DFT results

## theta-Al₂O₃ in C2/m, no. 12, Mg_Al–Mg_Al, charge 0, spin 1, on the Al site with 6 O at a mean 1.93 Å and the Al site with 6 O at a mean 1.93 Å, about Ci symmetry, nucleus: Mg with 6 O at 1.96 to 2.13 Å, part of the defect, 2.13 Å from the atom with the most spin, mean of 2 alike
r2SCAN on HSE06 geometries results
remark: the isotropic part lacks core polarization
isotropic part of the ²⁵Mg hyperfine tensor: 0.99 MHz
anisotropic ²⁵Mg hyperfine coupling constant b (A∥ = a + 2b): -0.10 MHz

## wurtzite AlN in P63mc, Mg on Al's site next to Ti on Al's site, charge +1, spin 1/2, about Cs symmetry, nucleus: Mg with 4 N at 1.98 to 2.21 Å, part of the defect, 2.21 Å from the atom with the most spin
HSE06 results
remark: the isotropic part lacks core polarization
isotropic part of the ²⁵Mg hyperfine tensor: 8.52 MHz
anisotropic ²⁵Mg hyperfine coupling constant b (A∥ = a + 2b): -2.09 MHz